Computed values

We ran r²SCAN on HSE06 geometries on Si_{Hf}-Cuᵢ in m-hafnium(IV) oxide (charge +2, spin 1/2, about C1 symmetry, nucleus: O with 1 Si at 1.84 Å, 1 Cu at 1.91 Å and 2 Hf at 2.40 to 2.42 Å, 1.91 Å from the atom with the most spin) and found that its e²qQ/h for ¹⁷O is 5.05 MHz and its site spin magnetisation (Voronoi-cell integration) is 0.116 electrons.